Computed values

Compound  Case  Theory  Remark  Summed spin population Σρ(Rh) [electrons]  Summed spin population Σρ(Si) [electrons]
Si  Rh(Si) defect, charge 0, spin 1/2, about C3v symmetry  r2SCAN on HSE06 geometries  sensitive to the k-mesh  0.22  0.78